Formula; System; Theory; Remark; Result
cubic scandium sesquioxide; B at the O position; G₀W₀@r²SCAN + r²SCAN relaxation energies; "the host's gap may be too narrow; not converged with the cell's size; not checked against measurements"; "acceptor level (0/-1) above Ev 4.46 eV; transition level (-1/-3) above Ev 5.61 eV"
wurtzite GaN with Zn on 6.25% of the cation sites and Mo on 2.08% of the cation sites; stress-free, one quasi-random Ga44Zn3MoN48 cell, single domain; r²SCAN+rVV10; -; "electronic (clamped-ion) part of the piezoelectric coefficient e33 -0.88 C/m2; e33 − e33^(0), with e33^(0) the clamped-ion term 1.66 C/m2; clamped-ion C33 453 GPa"
gaseous P(CF3)3; name: tris(trifluoromethyl)phosphine; ωB97M-V without VV10//ωB97X-D3(BJ); not checked against measurements; mean static electronic polarisability 10.6 Å3
gaseous AuI; -; ωB97M-V//PBE0-D3(BJ); -; spin multiplicity of the ground state 1